Calculated properties

[TASK] vacant O site near the boundary between non-crystalline SiO2 and non-crystalline InGaZnO4 (model 2), 2.1 Å into the a-InGaZnO4 from interface 2 (remark: one site in one model; a metastable level in HSE06; the glass itself may hold the carrier; the same calculation in HSE06 missed its lab check): transition level above valence band of amorphous InGaZnO4 (+1/0) = 1.66 eV